Calculated properties

With r2SCAN+rVV10, we obtain for isopropoxodimethylaluminium adsorbed on a full inhibitor layer of bis(dimethylamino)dimethylsilane (bound by SiMe2(NMe2)2 → SiC6H17N2* + ½ H2; 1.9 per nm²), less one molecule per cell, on bare Ru(0001) surface (1.57 nm² cell) a minimum interatomic distance between C of the adsorbed molecule and Ru of the substrate surface of 2.28 angstrom, a minimum interatomic distance between Al of the adsorbed molecule and Ru of the substrate surface of 2.52 angstrom, a precursor Al height above the top non-hydrogen atom of the undisturbed layer of -2.6 angstrom and a total Bader charge of the adsorbed molecule of 0.15 e.